Simulation summary

PBE run on YI3, two-dimensional crystal, at the lattice parameters of BiI3 finished: mean NN distance = 3.053 Å, thickness between the outermost atoms = 3.515 Å, ⟨d⟩ from the Y site to its 6 NNs = 3.053 Å
PBEsol run on Sn3CGe2 in I-4m2, +4.5% uniaxial strain along [110], other dimensions held finished: mean NN distance = 2.489 Å, minimum distance from Ge to its nearest neighbors = 2.620 Å, longest Ge bond length in the first coordination shell = 2.628 Å
PBEsol run on YInAl2N4 in P4/mmm, tetragonal, at the lattice parameters of ScInAl2N4 finished: mean NN distance = 2.140 Å, ⟨d⟩ from the Y site to its 6 NNs = 2.195 Å
PBEsol run on PtCuAl3 in I4mm, tetragonal, at the lattice parameters of NiCuAl3 finished: mean NN distance = 2.547 Å, ⟨d⟩ from the Pt site to its 13 NNs = 2.717 Å
PBE+D3(BJ) run on ordered Ga0.625Al0.375S in P3m1, trigonal, at the lattice parameters of Ga5Al3Se8 finished: mean NN distance = 2.390 Å, ⟨d⟩ from the S site to its 3 NNs = 2.390 Å
LDA run on CsPbFBr2 in P4/mmm, tetragonal, uniaxial [110] strain of -2.25%, laterally clamped finished: mean NN distance = 2.840 Å, minimum distance from Br to its nearest neighbors = 2.919 Å, longest Br bond length in the first coordination shell = 2.919 Å
rVV10 run on GeBi2Te4 in R-3m, rhombohedral, (0001) biaxial strain, ε∥ = -3%, ε⊥ = 0 finished: mean NN distance = 3.045 Å, minimum distance from Te to its nearest neighbors = 3.007 Å, longest Te bond length in the first coordination shell = 3.273 Å
PBE+D3(BJ) run on Bi2O2S in R-3m, rhombohedral, at the lattice parameters of Bi2O2Se finished: mean NN distance = 2.444 Å, ⟨d⟩ from the S site to its 6 NNs = 2.943 Å